Simulation summary

ruthenium metal (space group #194), F-N complex (off-center substitutional F at the Ru site, interstitial N), supercell with 96 lattice sites | r2SCAN (remark: not checked against measurements; may include binding to the vacancy beside F; the interaction reaches far, so further shells and periodic images may matter) | binding energy of the lowest-energy configuration found (positive = attractive): 1.313 eV
molybdenum (space group #229), Ru_Mo-O_i pair, supercell with 108 lattice sites | r2SCAN (remark: not checked against measurements; the interaction reaches far, so further shells and periodic images may matter) | binding energy of the lowest-energy configuration found (positive = attractive): 0.248 eV
copper (space group #225), W–W solute pair (both atoms on Cu lattice sites), 108-site supercell, pair separation 3.64 Å, lattice-site separation 3.57 Å, 4 common host neighbors | PBEsol on rescaled r2SCAN geometries (remark: the same calculation in r2SCAN missed its lab check on indium's pairs in Cu and Ag; the interaction reaches far, so further shells and periodic images may matter) | E$_{bind}$ (> 0 attractive, < 0 repulsive): 0.113 eV
CuAl2 (space group I4/mcm), Mn-F pair (Mn on Cu's site and interstitial F), θ phase structure, 96-site supercell, 4.59 Å apart, sharing no host neighbours, F beside 2 Al | RPBE on rescaled r2SCAN geometries (remark: not checked against measurements; the functionals find different magnetic states) | E$_{bind}$ (> 0 attractive, < 0 repulsive): -0.017 eV